Simulation summary

crystal; space group; case; theory; remark; equilibrium activation energy for diffusion by the V vacancy mechanism, relative to its most stable site (V-rich limit) [eV]; equilibrium activation energy Q for diffusion via V vacancies in the N-rich limit, measured from its lowest-energy site [eV]
divanadium nitride; P-31m; Cr impurity, chemical-potential range limited by precipitation of the pure elements or by vacancies forming spontaneously, without other compounds as competing phases; optB86b-vdW on r2SCAN geometries; the same calculation in r2SCAN missed its lab check; 5.36; 3.72